First-principles data

formula; space group; functional; result
zinc-blende SiGe; F-43m; DFT (PBEsol); "G_VRH 56.29 GPa; isotropic Young's modulus in the Voigt–Reuss–Hill (VRH) scheme 137.3 GPa; Poisson's ratio νH in the Hill approximation 0.220; aggregate compressional wave velocity VP 6.339 km/s; transverse wave speed cT in a polycrystalline solid 3.800 km/s; Debye temperature derived from elastic moduli 450.5 K"
monoclinic Cd4HgSe3Te3Zn; Cm; Stillinger-Weber (force field); "G_VRH 23.54 GPa; isotropic Young's modulus in the Voigt–Reuss–Hill (VRH) scheme 61.15 GPa; highest Γ-point phonon frequency of the simulation cell 283.0 cm⁻¹; energy relative to the composition-weighted average of Cd5ZnSe3Te3 and Hg5ZnSe3Te3 in their Cm forms 5.072 meV per atom; Poisson's ratio νH in the Hill approximation 0.299; aggregate compressional wave velocity VP 3.639 km/s"
rhombohedral AlAs2In4P3; R3m; PET-OMAD-S+D3(BJ) (machine-learned potential); "G_VRH 29.51 GPa; isotropic Young's modulus in the Voigt–Reuss–Hill (VRH) scheme 77.27 GPa; elastic modulus C11 113.7 GPa; elastic modulus C12 47.20 GPa; elastic modulus C13 40.72 GPa; elastic modulus C33 123.4 GPa"
tetragonal GdN2Y; P4/mmm; MACE-MPA-0 (machine-learned potential); "G_VRH 113.5 GPa; isotropic Young's modulus in the Voigt–Reuss–Hill (VRH) scheme 275.7 GPa; elastic modulus C11 314.9 GPa; elastic modulus C12 76.92 GPa; elastic modulus C13 89.46 GPa; elastic modulus C33 306.0 GPa"
rhombohedral CoOs5; R32; PET-OMat-S (machine-learned potential); "G_VRH 193.9 GPa; isotropic Young's modulus in the Voigt–Reuss–Hill (VRH) scheme 490.0 GPa; highest Γ-point phonon frequency of the simulation cell 222.2 cm⁻¹; mixing energy relative to Os and Co in the P63/mmc structure 47.59 meV per atom; Poisson's ratio νH in the Hill approximation 0.264; aggregate compressional wave velocity VP 5.458 km/s"
chalcopyrite InLiTe2; I-42d; DFT (PBEsol); "G_VRH 10.32 GPa; isotropic Young's modulus in the Voigt–Reuss–Hill (VRH) scheme 27.34 GPa; elastic modulus C11 33.23 GPa; elastic modulus C12 19.84 GPa; elastic modulus C13 22.68 GPa; elastic modulus C33 38.30 GPa"
trigonal NbS3SeW; P3m1; vdW-DF; "G_VRH 22.70 GPa; isotropic Young's modulus in the Voigt–Reuss–Hill (VRH) scheme 57.63 GPa; elastic modulus C11 166.4 GPa; elastic modulus C12 52.10 GPa; elastic modulus C13 6.75 GPa; elastic modulus C33 33.47 GPa"
trigonal AlAs3GaIn; P3m1; DFT (PBEsol); "G_VRH 35.08 GPa; isotropic Young's modulus in the Voigt–Reuss–Hill (VRH) scheme 89.12 GPa; elastic modulus C11 116.3 GPa; elastic modulus C12 40.23 GPa; elastic modulus C13 34.76 GPa"